With r2SCAN, we obtain for Zn4InGaO7 (P63/mmc) an average vibrational frequency of the zinc atoms of 185 cm⁻¹, an average vibrational frequency of the indium atoms of 176 cm⁻¹, an average vibrational frequency of the gallium atoms of 249 cm⁻¹ and an average vibrational frequency of the oxygen atoms of 452 cm⁻¹.
Calculations on tetragonal BCuHg$_2$S$_4$ (I$\bar{4}$) with r2SCAN yield an average vibrational frequency of the copper atoms of 114 cm⁻¹, an average vibrational frequency of the mercury atoms of 57 cm⁻¹, an average vibrational frequency of the boron atoms of 541 cm⁻¹ and an average vibrational frequency of the sulfur atoms of 276 cm⁻¹.
With r²SCAN+rVV10, we obtain for orthorhombic AgAsK$_2$ (Cmcm) an average vibrational frequency of the potassium atoms of 107 cm⁻¹, an average vibrational frequency of the silver atoms of 93 cm⁻¹ and an average vibrational frequency of the arsenic atoms of 130 cm⁻¹.
Calculations on rhombohedral Ba$_2$BrN (R$\bar{3}$m) with r²SCAN+rVV10 yield an average vibrational frequency of the barium atoms of 89 cm⁻¹, an average vibrational frequency of the nitrogen atoms of 233 cm⁻¹ and an average vibrational frequency of the bromine atoms of 88 cm⁻¹.
With r²SCAN+rVV10, we obtain for tetragonal ordered HgGe$_{0.5}$Si$_{0.5}$As$_2$ (I$\bar{4}$) an average vibrational frequency of the mercury atoms of 63 cm⁻¹, an average vibrational frequency of the germanium atoms of 184 cm⁻¹, an average vibrational frequency of the silicon atoms of 326 cm⁻¹ and an average vibrational frequency of the arsenic atoms of 175 cm⁻¹.
With r2SCAN, we obtain for rhombohedral AgBiIn$_4$S$_8$ (R3m) an average vibrational frequency of the silver atoms of 76 cm⁻¹, an average vibrational frequency of the bismuth atoms of 85 cm⁻¹, an average vibrational frequency of the indium atoms of 112 cm⁻¹ and an average vibrational frequency of the sulfur atoms of 230 cm⁻¹.
Calculations on NdB4 (P4/mbm) with r2SCAN yield an average vibrational frequency of the neodymium atoms of 137 cm⁻¹ and an average vibrational frequency of the boron atoms of 645 cm⁻¹.
With r2SCAN, we obtain for hexagonal IrNi$_5$ (P$\bar{6}$2m) an average vibrational frequency of the nickel atoms of 198 cm⁻¹ and an average vibrational frequency of the iridium atoms of 137 cm⁻¹.
With r²SCAN+U, we obtain for cubic Mg$_{31}$NiO$_{32}$ (Pm$\bar{3}$m) an average vibrational frequency of the magnesium atoms of 353 cm⁻¹, an average vibrational frequency of the nickel atoms of 230 cm⁻¹ and an average vibrational frequency of the oxygen atoms of 450 cm⁻¹.
Calculations on Ag2SnTeSe2 (Cmc21) with r²SCAN+rVV10 yield a phonon band centre of 111 cm⁻¹, a first-moment Debye temperature of 212 K, a largest phonon band gap of 38 cm⁻¹, a vibrational zero-point energy of 20.6 meV per atom and a specific heat at constant volume at 298 K of 0.234 kJ/(kg K).
Calculations on tetragonal Cu$_4$HfSe$_4$ (I$\bar{4}$2m) with r2SCAN yield an average vibrational frequency of the copper atoms of 115 cm⁻¹, an average vibrational frequency of the hafnium atoms of 143 cm⁻¹ and an average vibrational frequency of the selenium atoms of 158 cm⁻¹.
Calculations on LiCo5S8 (F-43m) with r2SCAN yield an average vibrational frequency of the lithium atoms of 407 cm⁻¹, an average vibrational frequency of the cobalt atoms of 225 cm⁻¹ and an average vibrational frequency of the sulfur atoms of 284 cm⁻¹.